rVV10 gives Ga₂InHg₃Te₃I₃ [P31m] an enthalpy of formation of -0.39 eV atom⁻¹.
r²SCAN predicts that Sn₃As₂Se₆ [P3̄] has a theoretical E_LUMO − E_HOMO of 0.113 eV.
r²SCAN predicts that arsenic at the sulfur position in ordered HgS₀.₄Te₀.₆ [I4̄m2] (1 of 10 replaced) has a substitution energy E_sub of 0.98 eV.
GGA-PBEsol predicts that GaScO₃ [C2/c] has a S-wave velocity of the polycrystalline material of 3.737 km s⁻¹ and a Debye temperature from elastic constants of 549.2 K.
EV93 predicts that NiRb₂S₂(100) surface [Immm] (10.3 Å thick film) has an E_vac − E_CBM of 1.73 eV.
PET-MAD-S 1.6 (machine-learned potential) predicts that In₆Pd₂Rh [P3̄m1] has a V/N of 21.6 Å3/atom.
r²SCAN predicts that Nb2WMoSi8 [Cmm2] has an a-axis lattice constant of 4.591 Å, a lattice constant b of 7.985 Å and a unit-cell parameter c of 9.162 Å.
mTASK gives As substituting for S in SiSSe [P-1] (1 in 12) a total spin magnetic moment of the cell of 0.997 Bohr magnetons and a maximum local spin moment of 0.422 Bohr magnetons.
SevenNet-0 (machine-learned potential) predicts that Cu₂Au₂Ni₃CoN₂ [Fmmm] has a GH of 37.18 GPa, a modulus of elasticity (Hill average) of 103.0 GPa, a max. Γ phonon freq. (computed cell) of 494.9 cm^-1, an energy of mixing ΔE_mix (reference states: Ni₂AuCuN and Co₂AuCuN, both in space group P4/mmm) of -7.283 meV per atom, a Poisson's ratio (Voigt–Reuss–Hill average) of 0.386 and a polycrystalline longitudinal sound velocity of 4.234 km s⁻¹.
HISS predicts that neutral interstitial nitrogen in ordered Mg₇In₀.₅Ga₀.₅ [P4/mmm] (64-atom supercell) (remark: doubtful) has a density of states within about 0.4 eV of the Fermi energy of 0.308 states/eV per atom.
r²SCAN+rVV10 predicts that ReMoW₂S₈ [Imm2] has an a-axis lattice constant of 3.163 Å, a lattice constant b of 24.88 Å and a unit-cell parameter c of 5.506 Å.
r²SCAN gives RhTi₃(001) surface [Cmcm] (13.1 Å thick film) a theoretical band gap of 0.00 eV.
LDA predicts that manganese aluminum(101) surface [P4/mmm] (8.5 Å thick film) has a magnetization M of 1.30 μB/atom.
HSE06 gives PtMgLiSb [F4̄3m] (remark: doubtful: it includes the strain energy of another functional's geometry) an enthalpy of formation of -0.73 eV atom⁻¹.
HSE06 gives cadmium at the gold position in Sn₃Au₂ [R3̄c] (1 of 12 replaced) a substitution energy E_sub of 0.76 eV.
r²SCAN+rVV10 gives a two-dimensional crystal of α-ruthenium(III) iodide [R3̄] (layer count 3) an avg. NN distance rNN of 2.664 Å, a thickness excluding van der Waals radii of 15.44 Å and an average layer-to-layer distance of 6.196 Å.